1. interstitial oxygen in an amorphous Al<sub>2</sub>O<sub>3</sub> stack between TaN(001) electrodes, 1.8 Å from the outermost atomic plane of the electrode at interface 2, 8.0×10¹³ cm⁻²: LAK (remark: one site in one model; another form of the defect shifts it differently; only its sign was checked against measurements) electron barrier shift (positive for an increase in effective work function) 0.05 eV
2. α-cristobalite SiO<sub>2</sub>(101) at a single-silanol coverage of 4.9 groups/nm², etch step (*O)3Ge(OH) + HCl(g) → (*O)3GeCl + H2O(g) (HCl replacing OH; Ge in place of the reacting Si atom), 1.63 nm² surface cell: RPBE//r²SCAN+rVV10 (remark: not checked against measurements) binding energy of the reactant to the surface (negative if bound) -0.11 eV, overall reaction energy (isolated reactants to isolated products) -0.19 eV, reaction energy from separated reactants to separated products at the most favorable site found -0.24 eV, reaction energy from separated reactants to adsorbed products -0.23 eV, energy required to desorb the volatile reaction product 0.04 eV
3. gaseous BCl(NEt2), name: chloro(diethylamido)boron: binary-encounter-Bethe (BEB) theory on Hartree-Fock orbitals with an ωB97M-V threshold (remark: not checked against measurements) total electron-impact ionization cross section Q<sub>ion</sub>(8 eV) 0.0578 Å², total electron-impact ionization cross section Q<sub>ion</sub>(10 eV) 0.343 Å², total electron-impact ionization cross section Q<sub>ion</sub>(12 eV) 0.752 Å², total electron-impact ionization cross section Q<sub>ion</sub>(15 eV) 2.03 Å², total electron-impact ionization cross section Q<sub>ion</sub>(20 eV) 5.73 Å², total electron-impact ionization cross section Q<sub>ion</sub>(30 eV) 11.4 Å²
4. anatase TiO<sub>2</sub>, Sn replacing Ti (SnTi), most stable geometry for each charge state: DD-r²SCAN (remark: not checked against measurements) transition level ε(0/+) measured from the VBM 0.78 eV, d(E<sub>T</sub> − E<sub>V</sub>)/dp, +1/0 level -8 meV/GPa, ∂(E<sub>CBM</sub> − ε(+1/0))/∂P 6 meV/GPa
5. Sr<sub>4</sub>Ti<sub>3</sub>O<sub>10</sub> in the Ruddlesden-Popper structure with lanthanum on strontium sites and aluminum on titanium sites (2 La and 2 Al in 2 formula units), lowest arrangement found, stress-free, space group C2, the ideal Ruddlesden-Popper cell's axes a ≤ b, single domain at 0 K and fixed strain: r²SCAN+rVV10 with PBEsol's Born charges and ε∞ (remark: this method missed its lab check; functionals disagree on whether it's polar) ΔD/(ε<sub>0</sub> ΔE) along b between E = ±1 MV/cm 49.2, P<sub>ind</sub> along b at 1 MV/cm 4.27 μC/cm², stored energy density at 1 MV/cm along the b axis 2.11 J/cm³
6. β-Ga2O3 in C2/m, Mn on Ga's site, charge 0, spin 2, on the Ga site with 6 O at a mean 2.00 Å, about C1 symmetry, nucleus: Ga with 4 O at 1.83 to 1.87 Å, 3.31 Å from the atom with the most spin: HSE (remark: the isotropic part lacks core polarization) isotropic hf interaction constant a of ⁶⁹Ga 8.96 MHz, b(⁶⁹Ga) (axial hf term, A∥ = a + 2b) 0.71 MHz
7. the gas-phase dissociative electron attachment e⁻ + AlPhCl → AlPh⁻ + Cl: CCSD(T)//ωB97X-D3(BJ) (remark: not checked against measurements) thermochemical threshold E<sub>th</sub>(0 K) 3.27 eV
8. TiAl in P4/mmm, P bound to the Ti vacancy: r²SCAN+rVV10 on rescaled r²SCAN geometries (remark: not checked against measurements; run without spin, though r2SCAN would give the crystal moments) log10 of the vacancy-to-host-atom ratio at which half of the phosphorus is trapped at 100 °C -49.6, log10 of the vacancy-to-host-atom ratio at which half of the phosphorus is trapped at 400 °C -28.5, log10 of the vacancy-to-host-atom ratio at which half of the phosphorus is trapped at 800 °C -18.7